Calculated properties

Within PET-OMat-S (machine-learned potential), Mn2S3 (space group R-3c) (remark: not the ground state) is found to have an atomic volume of 15.3 Å³/atom.
Within r2SCAN+SOC, Cu6RhIr (space group #187) is found to have an average DOS within approximately ±0.2 eV of the Fermi level of 0.831 states/eV per atom.